Simulation summary

fluorosilicate glass (SiOF) with 7% F (modelled as Si36F8O68), one Xe atom, at one cell's lowest site, centred 3.17 Å from the nearest atom of the undisturbed glass, closest contact Xe to O 3.35 Å, at rest by r2SCAN+rVV10 (remark: the glass is a bond-switching model) -> Bader effective charge of xenon 0.04 e, largest atomic displacement u_max (glass atoms only) 0.19 Å, glass strain energy 0.04 eV